Computed values

HfRh5 [#65], on the lattice of TiRh5 by DFT-LDA → DOS within ~0.2 eV of EF 1.079 states/eV per atom
LaPtSnSi [#63] by GGA-PBEsol → DOS within ~0.2 eV of EF 0.353 states/eV per atom
Zr3IrCoNiAl3 [#174], +3.6% biaxial strain in the (0001) plane by BLYP → DOS within ~0.2 eV of EF 0.502 states/eV per atom
TaSe2 [#166], +0.8% biaxial strain in the (0001) plane by r2SCAN+rVV10 → DOS within ~0.2 eV of EF 0.559 states/eV per atom, Fermi-surface average of vF 4.861 10⁵ m/s
TaGe [#71] by vdW-DF3-opt1 → DOS within ~0.2 eV of EF 0.233 states/eV per atom, Fermi-surface average of vF 3.998 10⁵ m/s
NbTiMoS6 [#156], +1% biaxial strain in the (0001) plane by vdW-DF-C09 (remark: doubtful: the average over energy may be far from the value at the Fermi level itself, and can even change the other way) → DOS within ~0.2 eV of EF 0.486 states/eV per atom
IrB [#63], +3% biaxial strain in the (010) plane, other dimensions held by HSE → DOS within ~0.2 eV of EF 0.072 states/eV per atom, total energy per atom referenced to zero strain 41.77 meV per atom, average in-plane stress (tensile positive) 18.76 GPa
MgTaAu6 [#123] by BLYP → DOS within ~0.2 eV of EF 0.711 states/eV per atom
AlSb [#166], at 6 GPa by r²SCAN → DOS within ~0.2 eV of EF 0.468 states/eV per atom, Fermi-surface average of vF 15.27 10⁵ m/s
TiGa2 [#65] by r²SCAN → DOS within ~0.2 eV of EF 0.381 states/eV per atom
NiCoSn4 [I422] by optB86b-vdW → DOS within ~0.2 eV of EF 0.491 states/eV per atom
Li8Ag [#139] by r²SCAN → DOS within ~0.2 eV of EF 0.429 states/eV per atom
Cu6Sn2BiSb [#187] by DFT-LDA (remark: doubtful: the k-mesh, or the interpolation on it, may be too coarse) → DOS within ~0.2 eV of EF 0.321 states/eV per atom
ZrIrNiSn [#160], -2.4% uniaxial strain along [11-20] by GGA-PBEsol → DOS within ~0.2 eV of EF 0.685 states/eV per atom, Fermi-surface average of vF 3.428 10⁵ m/s, total energy per atom referenced to zero strain -1.211 meV per atom, σ (uniaxial, tension positive) -1.177 GPa
Ba2HfBiO6 [#2], -2.4% biaxial strain in the (010) plane, other dimensions held by GGA-PBEsol → DOS within ~0.2 eV of EF 0.239 states/eV per atom, total energy per atom referenced to zero strain 18.70 meV per atom, average in-plane stress (tensile positive) -8.179 GPa
Y3Ge7 [Cmmm], +3.6% biaxial strain in the (001) plane by TM → DOS within ~0.2 eV of EF 0.377 states/eV per atom
Ru2B3 [#194], -1% biaxial strain in the (11-20) plane by r²SCAN → DOS within ~0.2 eV of EF 0.185 states/eV per atom, total energy per atom referenced to zero strain 4.265 meV per atom, average in-plane stress (tensile positive) -7.136 GPa
Tl2Cu2TiSe4 [C2/m] by GGA-PBEsol → DOS within ~0.2 eV of EF 0.194 states/eV per atom
RaN2 [#15] by GGA-PBEsol → DOS within ~0.2 eV of EF 0.563 states/eV per atom
Co2NiCu2Al5 [Cm] by vdW-DF2 → DOS within ~0.2 eV of EF 0.535 states/eV per atom
Ba2PdNiSb2 [#187], +1.2% biaxial strain in the (0001) plane by r²SCAN → DOS within ~0.2 eV of EF 0.698 states/eV per atom, spin polarization near the Fermi level -39.69 %, largest single-site spin moment (m_max) 0.418 μB, total energy per atom referenced to zero strain 3.406 meV per atom, average in-plane stress (tensile positive) 1.535 GPa
Ni2PtCu4Al3 [P3m1], at 16 GPa by LAK → DOS within ~0.2 eV of EF 0.334 states/eV per atom
La2ZrO2 [#139] by PBEsol+U+SOC → DOS within ~0.2 eV of EF 1.564 states/eV per atom
Cd3Cu2O5 [#71], on the lattice of Ca3Cu2O5 by r²SCAN → DOS within ~0.2 eV of EF 0.241 states/eV per atom
TiNbGaC [#6] by DFT-LDA → DOS within ~0.2 eV of EF 0.437 states/eV per atom
HfTiPd2Ge4 [#99] by HISS → DOS within ~0.2 eV of EF 0.442 states/eV per atom, Voigt–Reuss–Hill shear modulus 67.00 GPa, Hill-averaged Young's modulus 172.6 GPa, elastic tensor component C11 208.0 GPa, elastic tensor component C12 109.1 GPa, elastic tensor component C13 94.50 GPa
Ta3W [Immm] by GGA-PBEsol → DOS within ~0.2 eV of EF 0.935 states/eV per atom, Fermi-surface average of vF 5.117 10⁵ m/s
Cs2TaI6 [P-3m1] by DFT-LDA → DOS within ~0.2 eV of EF 0.757 states/eV per atom
Cr5Cu [#123] by r²SCAN → DOS within ~0.2 eV of EF 0.932 states/eV per atom
Zr2Au2Al3Ga [#69] by GGA-PBEsol → DOS within ~0.2 eV of EF 0.403 states/eV per atom
FeIrPtGa [#216], on the lattice of FeIrNiGa by r2SCAN+rVV10 → DOS within ~0.2 eV of EF 0.677 states/eV per atom, Fermi-surface average of vF 2.953 10⁵ m/s, spin polarization near the Fermi level -59.39 %, largest single-site spin moment (m_max) 3.185 μB
PbHgS2 [#123], on the lattice of PbCdS2 by r2SCAN+SOC → DOS within ~0.2 eV of EF 0.212 states/eV per atom, Fermi-surface average of vF 7.169 10⁵ m/s